First-principles data

α-Al2O3 (space group R-3c), Zr on Al's site; PBE0; transition level above valence band (+1/0) 6.52 eV; transition level above valence band (0/-1) 7.77 eV
ordered Hf₀.₅Zr₀.₅O₂ (space group #7), Si_Hf–Ga_Hf center, modeled as an ordered alloy; r2SCAN (remark: the host may rearrange around Ga_Hf–Si_Hf(+1)); transition level above valence band (+1/0) 0.04 eV